{"compound": "Al", "space_group": "Fm-3m", "system": "P on Al's site at the 1/2⟨110⟩ edge dislocation, Burgers vector 1/2⟨110⟩, line along ⟨112⟩, glide plane (111), one defect per 9.8 Å of line", "method": "DFT-PBEsol", "P nearest-neighbour distance in bulk [Å]": 2.8, "Löwdin charge of P in the bulk [e]": -0.01}
{"compound": "gas-phase reaction MoO2Cl → MoO2 + Cl", "method": "ωB97M(2)//PBE0-D3(BJ)", "reaction enthalpy at 298 K [kJ/mol]": 450.2}
{"compound": "free-standing (101)-oriented anatase TiO2 film (I41/amd, 4 cation layers thick)", "system": "εxx = εyy = +2%, clean slab", "method": "PBEsol on r2SCAN+rVV10 geometries", "remark": "not checked against measurements", "surface energy per unit area (mean of both faces, relative to the equally strained crystal) [J/m2]": 0.63, "vacuum-level difference ΔE_vac between the two sides (absolute value) [eV]": 0.00}
{"compound": "Al-doped rutile TiO2 with 2 Al replacing Ti and 1 O vacancy per 8 formula units", "system": "lowest arrangement found, (101) film strained 50% of the way to the lattice of RuO2, space group P1", "method": "r2SCAN+rVV10", "remark": "not checked against measurements", "strain energy E_strain relative to the zero-stress cell [meV per formula unit]": 0.7, "average in-plane stress (tensile positive) [GPa]": -0.7, "in-plane misfit strain from the basal lattice constant (tensile positive) [%]": -0.75, "film in-plane strain set through cell parameter c (positive in tension) [%]": 2.58}
{"compound": "C5H5 adsorbed on the Al/Sc-terminated Al3Sc(111) surface", "system": "surface cell area 1.16 nm²", "method": "rev-vdW-DF2", "remark": "not checked against measurements; the surface itself rearranges", "mean energy of formation per adsorbate from CH4(g) and H2(g) at 3.4 per nm² [eV]": 4.62}
{"compound": "bare (0001) face of ruthenium", "system": "reaction AlMe3 → C3H8Al* + H* (by C-H scission; AlMe3 = trimethylaluminium) at a full inhibitor layer of butanethiol (bound by BuSH → C4H9S* + ½ H2; 5.7 per nm²), less one molecule per cell,, 1.57 nm² supercell, gas pressure 10 Pa", "method": "transition-state theory on r2SCAN+rVV10", "remark": "not checked against measurements; assumes that the H is carried off; from a constrained structure, not a true saddle; other bonds change too; the top may be a constrained point on the way into the layer; with estimated vibrations", "common logarithm of the net per-site reaction rate in s⁻¹ at 150 °C, competition from other reactions ignored": 2.3, "common logarithm of the net per-site reaction rate in s⁻¹ at 250 °C, competition from other reactions ignored": 1.6, "common logarithm of the net per-site reaction rate in s⁻¹ at 350 °C, competition from other reactions ignored": 1.2}
{"compound": "Si(100)-(2×1), with one Cl on each dimer atom", "system": "etch step (*Si)2(*SiCl)Si• + SF4(g) → (*Si)2(*SiCl)SiF + SF3(g) (the dangling bond taking F from SF4), 1.18 nm² cell", "method": "HSE06-D3(BJ)//r2SCAN+rVV10", "remark": "not checked against measurements", "ΔE_ads before reaction (negative if bound) [eV]": -0.20, "reaction energy ΔE = E(separated products) − E(separated reactants) [eV]": -1.57, "reaction energy from the separated reactants to the adsorbed products, before desorption [eV]": -1.78, "energy to desorb the gaseous product [eV]": 0.21}
{"compound": "a-InGaZnO4 (cooling rate 3 K/ps)", "system": "O atom (bonded to 2 Ga and 1 Zn; 3.75 Å from the defect) at interstitial H (charge -1; as a hydroxyl; nearest metals Ga at 2.3 Å, Ga at 2.5 Å, In at 2.7 Å, In at 2.9 Å and Ga at 2.9 Å)", "method": "DFT (r2SCAN)", "remark": "such values missed their lab check; a learned potential made the glass; it may ionize in a larger cell; metals trap two of the electrons, and in HSE06 such forms are almost never as stable as charge +1; includes a lasting rearrangement of the glass", "¹⁷O quadrupolar coupling constant C_Q [MHz]": 4.75, "asymmetry parameter η of the electric field gradient tensor": 0.47}
{"compound": "the reaction Ir(CH2CHCH2)2* → Ir(CH2CHCH2)* + CH2CHCH2* on Al/Ir-terminated IrAl(110)", "method": "harmonic transition-state theory on RPBE//rev-vdW-DF2", "remark": "no saddle, and the path may rise further", "log₁₀(k_−1/s⁻¹), reverse step, per site with θ = 1 for each reacting adsorbate, T = 300 °C": 4.6}
{"compound": "Pca2_1 HfO2 with 12.5 cat.% Al filling consecutive cation layers one by one along the a axis and compensating V_O on 3.12% of O sites", "system": "shift-across path via Pbcm (O crosses the cation planes), homogeneous reversal, Hf28Al4O62 cell, zero stress", "method": "DFT (r2SCAN)", "remark": "not checked against measurements", "ΔEsw (switching barrier) [meV per formula unit]": 204.7, "energy of the switched state relative to the initial state, with the dopant sites unchanged [meV per formula unit]": 48.1, "half the switched polarization along c [μC cm⁻²]": 84.4}
{"compound": "LuPtSi", "space_group": "Pnma", "system": "r2SCAN structure, axes b < a < c", "method": "hybrid DFT (HSE06)", "(ρ₀λ)_a, constant mean free path [×10⁻¹⁶ Ω m²]": 23.2, "product of bulk resistivity and electron mean free path for current along b, with constant mean free path [×10⁻¹⁶ Ω m²]": 10.6, "(ρ₀λ)_c, constant mean free path [×10⁻¹⁶ Ω m²]": 27.5, "resistivity times electron mean free path (same λ for all states, from the directional mean of the conductivity) [×10⁻¹⁶ Ω m²]": 17.3}
{"compound": "gas-phase reaction SiH3Me + HF → SiH2MeF + H2", "method": "ωB97M-V//PBE0-D3(BJ)", "remark": "not checked against measurements; the barrier from the reactants' complex may be much higher", "Δ‡H (one step, 298 K, from separated reactants) [kJ/mol]": 119.5, "activation Gibbs energy ΔG‡ at 298 K and 1 bar for a single step, with separated reactants as the zero of energy [kJ/mol]": 156, "activation Gibbs energy ΔG‡ at 500 K and 1 bar for a single step, with separated reactants as the zero of energy [kJ/mol]": 181, "activation Gibbs energy ΔG‡ at 700 K and 1 bar for a single step, with separated reactants as the zero of energy [kJ/mol]": 206}
{"compound": "process S(O)2(OH)(OOH) + SiH2(SiH3)2 → H2SO4 + SiH2(SiH3)(OSiH3) in the aqueous phase", "system": "purely implicit solvation in pure water, undissociated molecules at 1 M", "method": "LC-ωPBE-D3(BJ)/SMD//B3LYP-D4", "remark": "checked against only a few measurements", "ΔG_rxn at 25 °C [kJ/mol]": -504.8}
{"compound": "4H-SiC (P63mc) with a substitutional As concentration of 1.0×10²¹/cm³ (2.08% of Si lattice sites)", "system": "charge-neutral periodic doping, quasicubic site bonded to 4 carbon atoms, cell fixed to the undoped r2SCAN lattice, dopant site symmetry 3m, no spin-orbit interaction", "method": "DFT (r2SCAN)", "remark": "not checked against measurements; another form is close in energy, and other methods may prefer it", "number of free electrons per dopant atom": 1}
{"compound": "F-for-O substitution in amorphous In-Ga oxide with 3 In to every 1 Ga", "system": "where the host O had one 1.93 Å bond to Ga and three bonds to In of 2.14, 2.16 and 2.27 Å", "method": "HISS", "remark": "a learned potential made the glass; not checked against measurements; one site in one model", "Ec − ε(+/-) [eV]": -0.87}
{"compound": "NiAl", "space_group": "Pm-3m", "system": "step along [001] on the (110) surface, unreconstructed, one layer high, from the vicinal (430) surface with terraces 14.2 Å wide, second lowest-energy edge termination in PBEsol at midway chemical potentials, whose least coordinated atom is Ni with 8 neighbours, with 0.5 fewer Al atoms per period than the crystal and its terraces would have, mean over the Al atoms with 10 neighbours within 2.98 Å", "method": "DFT-PBEsol", "outward displacement from the bulk position normal to the vicinal surface [Å]": 0.07, "average bond length change relative to bulk [%]": 0.8}
{"compound": "Bi-doped Si (Fd-3m, 9.2×10²⁰ cm⁻³, 1.85 at.% substitutional Bi)", "system": "neutral dopants on a regular lattice, r2SCAN cell of the dopant-free crystal, SOC off", "method": "DFT (r2SCAN)", "remark": "the same calculation in HSE06 missed its lab check", "theoretical Δ(EC − EV) of the pristine host with the same density n of jellium-compensated electrons [eV]": -0.010, "m*_opt (undoped host + jellium, same electron concentration) [m_0]": 0.363, "unscreened plasma energy ħω_p of the undoped host at the same electron density in jellium [eV]": 1.87}
{"compound": "amorphous SiO2 with 4.1 OH per nm²", "system": "Mo(C6H6)2 adsorbed on a full inhibitor layer of bis(dimethylamino)dimethylsilane (bound by SiMe2(NMe2)2 + H* → SiC4H12N* + C2H7N; 2.1 per nm²), less one molecule per cell,, 1.45 nm² cell", "method": "optB88-vdW//r2SCAN+rVV10", "remark": "not checked against measurements; a structure isn't fully relaxed; one patch of a glass that a learned potential made; the reference layer relaxed to a lower form; the slab has a lower form", "energy of molecular adsorption, with negative values meaning bound [eV]": -0.96}
{"compound": "Si-O scission by HF with HCl (aqueous, SiO2 modeled as the cluster Si(OSiH3)F2-OSiH3)", "system": "3 extra explicit H2O, [preassociated etchant] = 1 M, associative mechanism", "method": "B3LYP-D4/C-PCM", "remark": "this method missed its lab check", "Gibbs energy change at 25 °C on going from the structure at the foot of the ωB97M-V barrier to the one at its top [kJ/mol]": 57.2}
{"compound": "pristine W(110) compared with an amorphous Si3N4 surface carrying 4.3 NH2 and 4.3 NH groups per nm²", "system": "initial uptake of HfI4 after the inhibitor acetic acid (100 Pa; a layer with a one-molecule gap in each cell wherever it stays), under 10 Pa of precursor", "method": "transition-state theory on r2SCAN+rVV10 (no better than guessing on published processes)", "remark": "this method missed its lab check on sticking probabilities; first steps on ideal surfaces, not a film's selectivity; one patch of a glass that a learned potential made; the limits are for a further step that takes 1 s or no time; the slab has a lower form; this approach missed its lab check on selectivity; uptake on Si3N4 is rough; uptake on W(110) is rough", "lower limit of the common logarithm of the W(110)-to-Si3N4 uptake-rate ratio at 150 °C": -29.7, "lower limit of the common logarithm of the W(110)-to-Si3N4 uptake-rate ratio at 250 °C": -27.5, "lower limit of the common logarithm of the W(110)-to-Si3N4 uptake-rate ratio at 350 °C": -26.0, "upper limit of the common logarithm of the uptake rate on W(110) divided by that on Si3N4, 150 °C": -18.4, "upper limit of the common logarithm of the uptake rate on W(110) divided by that on Si3N4, 250 °C": -12.2, "upper limit of the common logarithm of the uptake rate on W(110) divided by that on Si3N4, 350 °C": -10.2}
{"compound": "cubic Pt (platinum)", "space_group": "#225", "system": "bound vacancy–fluorine pair, F neighboring 12 Pt, incl. vacancy formation, μ_F from F2(g)", "method": "RPBE on rescaled r2SCAN geometries", "remark": "not checked against measurements; run without spin, though r2SCAN would give the crystal moments", "solution energy without ZPE correction [eV]": 0.67, "energy of solution corrected for zero-point vibrations using r2SCAN frequencies [eV]": 0.66}
{"compound": "bond scission of adsorbed CH3CHCH2 that gives CH2CHCH2* and H* on rhodium (111)", "method": "RPBE//rev-vdW-DF2", "intrinsic activation energy of the surface step, from the adsorbed reactant [eV]": 0.51, "transition-state energy referenced to the vapor-phase reactant [eV]": 0.22}
{"compound": "bare (110) face of molybdenum", "system": "(dimethylamino)dimethyl(octyl)silane adsorbed, 1.54 nm² supercell", "method": "rev-vdW-DF2//r2SCAN+rVV10", "remark": "this method missed its lab check on desorption; crowded by its periodic images", "energy of molecular adsorption, with negative values meaning bound [eV]": -1.81}
{"compound": "Cl on O's site in amorphous In-Ga-Zn oxide (In:Ga:Zn = 2:2:1)", "system": "charge -1, as a chloride ion, with two electrons trapped near it, with Cl bonded to In at 2.56 Å, In at 2.66 Å", "method": "DFT (r2SCAN)", "remark": "a learned potential made the glass", "highest local vibrational mode frequency of the defect (harmonic, frozen host) [cm⁻¹]": 248, "Bader charge of that Cl [e]": -0.66}
{"compound": "an isolated pair of neutral Kr and Ru atoms", "system": "lowest electronic state found", "method": "scalar-relativistic r2SCAN", "HOMO eigenvalue at an interatomic distance of 1.4 Å [eV]": -4.88, "HOMO eigenvalue at an interatomic distance of 1.5 Å [eV]": -4.35, "HOMO eigenvalue at an interatomic distance of 1.6 Å [eV]": -4.26, "HOMO eigenvalue at an interatomic distance of 1.8 Å [eV]": -4.08, "HOMO eigenvalue at an interatomic distance of 2 Å [eV]": -3.86, "HOMO eigenvalue at an interatomic distance of 2.2 Å [eV]": -3.57}
{"compound": "a-InGaZnO (In:Ga:Zn = 1:4:1)", "system": "Ga atom (bonded to 4 O; to 5 O without the defect; 2.12 Å from the defect) at an O vacancy (charge 0; the missing O was bonded to 3 Ga; nearest metals Ga at 1.4 Å, Ga at 1.6 Å, Ga at 2.1 Å, Ga at 2.8 Å and Ga at 3.4 Å)", "method": "DFT (r2SCAN)", "remark": "such values missed their lab check; a learned potential made the glass", "⁷¹Ga quadrupole coupling constant (C_Q) [MHz]": -22.4, "asymmetry parameter η of the electric field gradient tensor": 0.16}
{"compound": "NbN", "space_group": "P-6m2", "system": "Al on Nb's site", "method": "optB86b-vdW on r2SCAN geometries", "remark": "not checked against measurements", "heat of solution of aluminum (references: bulk Al and bulk Nb) [eV]": 2.50}
{"compound": "CoSi2", "space_group": "Fm-3m", "system": "free-standing 1.23 nm thick (111) film, 12 atomic layers, both faces Si-terminated and cut 0.77 Å above the next Co layer, with 8.2 O atoms/nm² adsorbed in an ordered layer on the top face, 300 K, current along [1-21]", "method": "DFT (r2SCAN)", "remark": "not checked against measurements", "ballistic-limit G/W (chemical potential shift Δμ = -0.2 eV) [G₀/nm]": 10.2, "ballistic-limit G/W (chemical potential shift Δμ = -0.1 eV) [G₀/nm]": 10.6, "ballistic-limit G/W (chemical potential shift Δμ = +0.1 eV) [G₀/nm]": 10.4, "ballistic-limit G/W (chemical potential shift Δμ = +0.2 eV) [G₀/nm]": 9.53}
{"compound": "the reaction SiBr3Cl* → SiBr2Cl* + Br* on Si-terminated C54-TiSi2(111)", "method": "harmonic transition-state theory on RPBE//rev-vdW-DF2", "remark": "the reactant is unbound in this method, so this means little", "log10 of the forward rate constant in s⁻¹ at 200 °C": 6.1, "log10 of the forward rate constant in s⁻¹ at 300 °C": 7.3, "log10 of the forward rate constant in s⁻¹ at 400 °C": 8.1}
{"compound": "Σ21 (541)[-111] symmetric tilt grain boundary in fcc Ag", "method": "LAK + Landauer transport", "remark": "the same calculation in r2SCAN missed its lab check", "AR [fΩ m²]": 0.0996, "R̄ [%]": 8.22, "areal Landauer conductance [×10¹⁵ S/m²]": 0.8257}
{"compound": "gas-phase reaction Cu(hfac)2(AsH3) → Cu(hfac)2 + AsH3", "system": "hfac: hexafluoroacetylacetonato", "method": "ωB97M-V//PBE0-D3(BJ)", "remark": "this method missed its lab check", "bond dissociation enthalpy at 298 K [kJ/mol]": 21.6, "free energy change ΔG for the reaction at 298 K, 1 bar [kJ/mol]": -11, "free energy change ΔG for the reaction at 500 K, 1 bar [kJ/mol]": -37, "free energy change ΔG for the reaction at 700 K, 1 bar [kJ/mol]": -62}
{"compound": "an N vacancy with added O near the interface of Al2O3 on GaN(0001)", "system": "1.5 Å into the GaN from interface 1, the Ga face, (0001), of GaN against Al2O3", "method": "DFT (r2SCAN)", "remark": "one site in one model; shallow levels aren't counted", "q (E_VBM ≤ EF ≤ E_CBM, GaN) [e]": 1}